zinc indium gallium oxide (ZnInGaO₄) in R3m, #160, Fe_In, ordered model, charge +1, 4 unpaired electrons, no free-carrier scattering, 1e20 defects/cm³, averaged over directions; PBEsol (partly with r2SCAN force constants) + T-matrix and Boltzmann transport (remark: the same calculation in r2SCAN missed its lab check on dopants that give free carriers; the defect's scattering is probably a little low; leaves out scattering by the defect's spin or reorientation; the change in the bonds probably reaches beyond the atoms calculated; the real, disordered material conducts heat much less well); lattice thermal conductivity at 300 K (free paths limited by boundaries to 20 nm): 4.65 W/(m K); lattice thermal conductivity at 300 K (free paths limited by boundaries to 100 nm): 7.49 W/(m K); lattice thermal conductivity at 300 K (free paths limited by boundaries to 1000 nm): 11.9 W/(m K)
4H-SiC in P6₃mc, #186, K_Si, 4H polytype, quasi-cubic (k) Si site, charge +1, 2 unpaired electrons, no free-carrier scattering, 1e20 defects/cm³, averaged over directions; HSE06 (partly with r2SCAN force constants) + T-matrix and Boltzmann transport (remark: the same calculation in r2SCAN missed its lab check on dopants that give free carriers; the defect's scattering is probably a little low; leaves out scattering by the defect's spin or reorientation; from a small supercell, whose images affect the defect strongly); lattice thermal conductivity at 300 K (with only the defect's force-constant change): 175 W/(m K)
alpha-Ga₂O₃ in R-3c, #167, Znᵢ, charge +2, no free-carrier scattering, 1e20 defects/cm³, averaged over directions; r2SCAN + T-matrix and Boltzmann transport (remark: this method missed its lab check on dopants that give free carriers; the defect's scattering is probably a little low); lattice thermal conductivity at 300 K (free paths limited by boundaries to 20 nm): 5.06 W/(m K); lattice thermal conductivity at 300 K (free paths limited by boundaries to 100 nm): 7.42 W/(m K); lattice thermal conductivity at 300 K (free paths limited by boundaries to 1000 nm): 10.8 W/(m K)